Simulation summary

optB88-vdW run on Pt2AuZn7 (P3m1), Ni substituting for Pt (8-fold site), 1 in 6 (remark: doubtful: it includes the strain energy of another functional's geometry) finished: substitution energy E_sub = 1.2 eV
optPBE-vdW run on FeRhCoGa(110) (F-43m), 8.2 Å film finished: electronic DOS in a window of about ±0.2 eV centered on the Fermi energy = 0.632 states/eV per atom, spin polarization ratio near the Fermi energy = -26.06 %, largest atomic spin magnetic moment = 2.953 Bohr magnetons
r²SCAN run on Mn2AlGaGe2 (Imma) finished: electronic DOS in a window of about ±0.4 eV centered on the Fermi energy = 0.382 states/eV per atom, spin polarization ratio near the Fermi energy = 28.79 %, G_VRH = 67.72 GPa, VRH-averaged elastic modulus E = 164.3 GPa, largest atomic spin magnetic moment = 2.691 Bohr magnetons, mixing enthalpy with respect to P4/nmm MnGaGe and P4/nmm MnAlGe = 7.226 meV atom⁻¹
GGA-PBEsol run on beta1-Cu3Al (Fm-3m), Li on the Al site, 1 in 8 (remark: doubtful) finished: substitution energy E_sub = 0.6 eV
GGA-PBEsol run on CaZn2Al2, (100) film, about 8 Å thick, with Ge for the outermost Al finished: vacuum work function = 4.0 eV
GGA-PBEsol run on NiCu5Al6 (Cmmm) finished: formation energy per atom = -0.3 eV/atom
PBEsol+U run on RbKMn2F6 (I-42m) (remark: not the ground state) finished: magnetic moment per atom = 1.0 μB per atom
HISS run on Sc3ZnN(110) (Cmcm), 9.4 Å film (remark: doubtful: it includes the strain energy of another functional's geometry) finished: surface energy σ = 1.5 J m⁻²
PET-OMAD-S (machine-learned potential) run on chalcopyrite CuInTe2, Si on the In site, 1 in 8 finished: substitution energy E_sub = 1.4 eV
GGA-PBEsol run on PtAg8 (I4/mmm), (001) surface, 8.0 Å film (remark: doubtful) finished: electronic DOS in a window of about ±0.2 eV centered on the Fermi energy = 0.330 states/eV per atom
r²SCAN run on Sc3CP (Cmcm) finished: electronic DOS in a window of about ±0.2 eV centered on the Fermi energy = 0.748 states/eV per atom
r2SCAN+rVV10 run on Ti4AlN3 (P63/mmc), Fe on the Ti site (6-fold site), 12.5% Fe finished: net μ_spin per cell = 4.008 Bohr magnetons, largest atomic spin magnetic moment = 3.522 Bohr magnetons
vdW-DF2 run on InGa6As4Sb3 (P1), neutral Sb antisite on the Ga site (site 2 of 6), 28-atom cell (remark: doubtful) finished: net μ_spin per cell = 0.220 Bohr magnetons, largest atomic spin magnetic moment = 0.031 Bohr magnetons
HSE06 run on Be2Si2SbAs3 (C2) finished: calculated band gap = 1.4 eV
r2SCAN+SOC run on high-pressure UO3(100), 13.0 Å film finished: valence band maximum below the vacuum level = 7.0 eV
SOGGA run on HfPtPdCu(100) (I-4m2), 9.9 Å film finished: electronic DOS in a window of about ±0.2 eV centered on the Fermi energy = 0.679 states/eV per atom
GGA-PBEsol run on ordered In0.5Ga0.5S (C2/c) finished: density = 4.459 g/cm3, a-axis lattice constant = 9.808 Å, unit-cell parameter b = 7.909 Å, lattice parameter c = 6.013 Å, β angle of the conventional unit cell = 127.4 degrees
r2SCAN+SOC run on Ba9In4(101) (I4/m), 16.2 Å film (remark: doubtful: it includes the strain energy of another functional's geometry) finished: surface energy σ = 0.4 J m⁻²
GGA-PBEsol run on Nb4Mo (I4/m) finished: average volume per atom = 17 Å³ per atom
r2SCAN+rVV10 run on Zr2Pd2Ag2InAl (P-4m2), Pb on the In site, 1 in 4 finished: electronic DOS in a window of about ±0.4 eV centered on the Fermi energy = 0.355 states/eV per atom
r²SCAN run on Li5CuO4(100) (C2/m), 4.5 Å film finished: valence band maximum below the vacuum level = 5.7 eV
HSEsol run on stannite-type Cu2CdSnTe4 (remark: doubtful) finished: calculated largest spacing between adjacent energy levels near the Fermi level = 0.756 eV
r²SCAN run on Zr2NbRh (P4/mmm), Ir substituting for Rh, 1 in 8 finished: substitution energy E_sub = -0.2 eV
r2SCAN+SOC run on TaRuB (Pmma) finished: electronic DOS in a window of about ±0.4 eV centered on the Fermi energy = 0.487 states/eV per atom